{"compound": "AgTmTe2", "space_group": "R-3m, no. 166", "method": "HSEsol", "cell volume per atom [Å3/atom]": 27.5}
{"compound": "FeBa2O4", "space_group": "Cmce, no. 64", "method": "r2SCAN+U", "maximum local moment m_max [Bohr magnetons]": 3.37, "magnetization [T]": 0.44, "energy advantage of parallel spin alignment over the best alternative arrangement [meV per magnetic atom]": 1.3}
{"compound": "FeV4B2P", "space_group": "I4/mcm, no. 140", "method": "r²SCAN", "cell volume per atom [Å3/atom]": 10.5}
{"compound": "TcSnBa2O6", "space_group": "P4/mmm, no. 123", "method": "HSE06", "calculated direct gap Eg^dir [eV]": 2.38, "crystal density [g cm⁻³]": 7.22}
{"compound": "PaIr2Ga", "space_group": "Pmma", "method": "r²SCAN", "net magnetic moment μ [μB per atom]": 0.00}
{"compound": "KScC2O6", "space_group": "R-3, no. 148", "method": "HSE06", "net magnetic moment μ [μB per atom]": 0.00}
{"compound": "Sn3Au3K", "space_group": "Pmmn, no. 59", "method": "PBE", "heat of formation [eV per atom]": -0.29}
{"compound": "VCu2KS4", "space_group": "Ama2, no. 40", "method": "r²SCAN", "crystal density [g cm⁻³]": 3.24, "E_compound − E_competing phases [meV/atom]": -4, "cohesive energy [eV per atom]": 4.11}
{"compound": "V2Cs7I7Br4", "space_group": "C2/m, no. 12", "method": "r2SCAN+U", "calculated direct gap Eg^dir [eV]": 3.03}
{"compound": "TlAg3S2", "space_group": "C2/m", "method": "PBE", "net magnetic moment μ [μB per atom]": 0.00}
{"compound": "Ba2SbBSe5", "space_group": "P21/m, no. 11", "method": "r2SCAN+rVV10", "heat of formation [eV per atom]": -1.21}
{"compound": "Mn5SrO6", "space_group": "P31m, no. 157", "method": "r2SCAN+U", "heat of formation [eV per atom]": -2.12}